Crystal & Case & Functional & Remark & Shortest N-Ti bond distance [Å] & Longest N-Ti bond distance [Å] & Distance from surface N to the bonded Al atom of the adsorbate [Å] \\
\hline
TiN(111), with a full layer of NH in the places of the next N & surface N atom (bonded to 3 Ti, and to Al of the adsorbate; level with the adsorbate-free surface's top heavy atom) beside the adsorbed product of the step N-H* + AlMe2(OiPr) → N-AlMe(OiPr)* + CH4, coverage 1.08 per nm² & r²SCAN+rVV10 & an idealized termination; the product may have lower forms & 1.96 & 2.06 & 1.88 \\